DFT results

formula & symmetry & method & result \\
\hline
ZnAu$_{2}$Ca$_{8}$ & Cm, monoclinic & r2SCAN meta-GGA & average Bader volume of Ca 21.2 Å3; average Bader volume of Au 62.5 Å3; average Bader volume of Zn 63.0 Å3 \\
Ga$_{6}$MnLa & P4/mmm, tetragonal & r2SCAN meta-GGA & average Bader volume of La 22.9 Å3; average Bader volume of Mn 14.2 Å3; average Bader volume of Ga 19.1 Å3 \\
C$_{3}$H$_{5}$F$_{6}$FeN$_{4}$O$_{3}$P & P$\bar{1}$, triclinic & r2SCAN+rVV10 & average Bader volume of Fe 11.0 Å3; average Bader volume of C 9.1 Å3; average Bader volume of P 2.2 Å3; average Bader volume of O 15.6 Å3; average Bader volume of N 13.8 Å3; average Bader volume of H 6.1 Å3 \\
Rb2Ca2UO6 & C2/m & r2SCAN meta-GGA & average Bader volume of Rb 25.7 Å3; average Bader volume of Ca 12.2 Å3; average Bader volume of U 14.5 Å3; average Bader volume of O 17.4 Å3 \\
Ac(CN2)F & P21/m & r2SCAN meta-GGA & average Bader volume of Ac 21.3 Å3; average Bader volume of C 6.5 Å3; average Bader volume of N 16.6 Å3; average Bader volume of F 12.3 Å3 \\
La3Ga3Al2 & Cmcm & r2SCAN meta-GGA & average Bader volume of La 25.6 Å3; average Bader volume of Ga 28.8 Å3; average Bader volume of Al 16.8 Å3 \\
Ag$_{2}$ScLa$_{2}$ & P4/mbm, tetragonal & r2SCAN meta-GGA & average Bader volume of La 26.0 Å3; average Bader volume of Sc 23.6 Å3; average Bader volume of Ag 31.7 Å3 \\
Au$_{3}$Cs$_{6}$Br$_{2}$Cl & C2/m, monoclinic & r2SCAN+rVV10 & average Bader volume of Cs 40.3 Å3; average Bader volume of Au 51.0 Å3; average Bader volume of Br 47.8 Å3; average Bader volume of Cl 40.5 Å3 \\
Rh$_{5}$Ti & Cmmm, orthorhombic & r2SCAN meta-GGA & average Bader volume of Ti 8.8 Å3; average Bader volume of Rh 14.9 Å3 \\
MoCu$_{2}$TlCl$_{8}$ & P$\bar{1}$, triclinic & r2SCAN+U+rVV10 & average Bader volume of Tl 31.7 Å3; average Bader volume of Cu 13.2 Å3; average Bader volume of Mo 12.5 Å3; average Bader volume of Cl 27.8 Å3 \\
CeN$_{6}$H$_{30}$B$_{3}$ & P2$_{1}$2$_{1}$2, orthorhombic & r2SCAN+rVV10 & average Bader volume of N 15.4 Å3; average Bader volume of H 6.4 Å3; average Bader volume of Ce 18.0 Å3; average Bader volume of B 3.7 Å3 \\
Ca3SbBO3 & P63/mmc & r2SCAN meta-GGA & average Bader volume of Ca 13.6 Å3; average Bader volume of Sb 57.5 Å3; average Bader volume of B 1.6 Å3; average Bader volume of O 15.2 Å3 \\